silicon–hydrogen bond hydrolysis by liquid water for silicon modeled as a Si(SiH3)2F-H cluster (pure water, 3 explicit water molecules added, via the associative pathway) was studied in r²SCAN-D4/SMD//B3LYP-D4 (remark: this method missed its lab check; in ωB97M-V/SMD it lies below a neighboring minimum, so is no barrier from that side), where its ΔG(separated reactants → TS1) for Si-O formation with 2 H transfers at 25 °C equals 53.3 kJ mol⁻¹.